DFT results

LAK on r2SCAN geometries predicts that an O atom (bonded to 2 In and 1 Ga; 3.28 Å from the defect) at an O vacancy holding two H (charge 0; as two H on metals; the missing O was bonded to 2 In, 1 Ga and 1 Zn; nearest metals In at 2.1 Å, Zn at 2.2 Å, Ga at 2.3 Å, In at 2.6 Å and Zn at 3.0 Å) in amorphous InGaZnO₄ (a-InGaZnO₄) (remark: such values missed their lab check; a learned potential made the glass) has a NQCC C_Q for ¹⁷O of 4.70 MHz.